Calculated properties

[r²SCAN+U, with HSE06's ε∞] Na2FeAlO4 (space group P41, No. 76): maximum longitudinal piezoelectric voltage coefficient = 2.2 mV m/N, largest squared coupling factor of the longitudinal thickness mode = 0.0 %, max. thickness-shear k² = 0.0 %, highest thin-film figure of merit for energy harvesting (e31,f²/ε) = 0.0 GPa